Computed values

| Crystal | Symmetry | Case | Theory | Remark | Result |
|---|---|---|---|---|---|
| Ir$_{8}$Li$_{3}$ZnGe$_{4}$ | I4/mmm | - | HSE | - | average volume per atom 13.1 Å³/atom |
| Ag$_{7}$Pb | Fm$\bar{3}$m | - | mBEEF | - | ΔE$_{f}$ 0.04 eV/atom |
| Co$_{2}$PdSiO$_{4}$ | Fmm2 | under biaxial strain of -1.5% in the (001) plane | HSE | - | highest spin magnetic moment among all atomic sites 2.623 Bohr magnetons |
| MoNi$_{7}$ | Fm$\bar{3}$m | under biaxial strain of -4.5% in the (001) plane | r²SCAN | - | density of states N(E) averaged over approximately E$_{F}$ ± 0.2 eV 0.988 states/eV per atom; electron spin polarization in an energy window around E$_{F}$ -30.05 %; highest spin magnetic moment among all atomic sites 0.837 Bohr magnetons; ΔE vs. the undeformed cell 44.26 meV atom⁻¹; average in-plane stress (σ$_{xx}$ + σ$_{yy}$)/2 (tensile > 0) -15.55 GPa |
| Mg$_{4}$RhAu | Cmmm | - | GGA-PBEsol | - | average volume per atom 17.6 Å³/atom |
| TiGe | P$\bar{6}$m2 | at the lattice parameters of SnGe | GGA-PBEsol | - | magnetic moment per atom 0.66 μB/atom |
| Au$_{6}$Ga | R$\bar{3}$ | - | HSE | - | density of states N(E) averaged over approximately E$_{F}$ ± 0.2 eV 0.242 states/eV per atom |
| YCr$_{2}$AlO$_{6}$ | R3 | 12% unlike-species pairs, R3 ordering | TM | not the ground state; doubtful: it includes the strain energy of another functional's geometry | relative energy taking the R3 atomic ordering with 100% unlike-species pairs as zero -1.981 meV atom⁻¹ |